{"formula": "Sr4TiN4", "sg": "P-1, #2", "xc": "DD-r2SCANH with spin-orbit coupling", "excess of the least direct gap over the band gap by DD-r2SCANH [eV]": 0.19}
{"formula": "ReSeS", "sg": "P-1", "xc": "r2SCAN+rVV10", "net moment [μB/atom]": 0.00}
{"formula": "Hf2Cr2C3", "sg": "C2/m, #12", "case": "no spin", "xc": "r²SCAN", "volume [Å³/atom]": 11.6}
{"formula": "MgTeO4", "sg": "P21/c, #14", "xc": "r²SCAN", "calculated least direct gap [eV]": 2.18}
{"formula": "Y2Ni4Ga3(011) surface", "sg": "Cmce, #64", "case": "no spin", "xc": "r²SCAN", "work function [eV]": 3.73}
{"formula": "TiSnO4", "sg": "I41md", "case": "no spin", "xc": "r2SCAN+U+rVV10", "volume [Å³/atom]": 11.2}
{"formula": "TlPt2S3", "sg": "P-3m1, #164", "xc": "HSE", "net moment [μB/atom]": 0.00}
{"formula": "PrNiSb", "sg": "P63/mmc, #194", "xc": "r²SCAN", "remark": "4f moments left out", "net moment [μB/atom]": 0.00}
{"formula": "CsAuSnS3", "sg": "C2/m, #12", "xc": "r2SCAN+rVV10", "density [g/cm³]": 4.99, "energy above competing phases [meV/atom]": 23, "cohesive energy [eV/atom]": 3.59}
{"formula": "ordered Ba0.875Sr0.125TiO3", "sg": "I4mm, #107", "case": "Ti-site Al", "xc": "r2SCAN, against HSE06's band edges", "defect's donor level, below the conduction-band bottom [eV]": 2.77, "defect's acceptor level, above the valence-band top [eV]": 0.55, "defect's deepest level, from the nearer band edge [eV]": 0.55}
{"formula": "half-Heusler TiIrSn(110) surface", "xc": "r²SCAN", "work function [eV]": 4.35}
{"formula": "kesterite copper cadmium tin selenide", "xc": "r2SCAN+rVV10", "energy of formation [eV/atom]": -0.43}